HfAlCN (P3m1); DFT-PBEsol; atomic volume 10.9 Å3/atom